- tetragonal rhenium chromium iron silicide (Re₈CrFeSi₆) (I-42m): LDA (remark: doubtful: it includes the strain energy of another functional's geometry) ΔHf -0.17 eV per atom